1. ClFr₂H (R-3m, no. 166), neutral francium interstitial, 28-site supercell: PBEsol (remark: doubtful: the moment doesn't fit the electron count, so bands are partly filled on this k-mesh) net spin magnetization integrated over the cell 0.750 Bohr magnetons, maximum local spin moment 0.013 Bohr magnetons
2. Mg2CdZnSe4 (P3m1): mBEEF hole conductivity effective mass (directional harmonic mean) 0.512 mₑ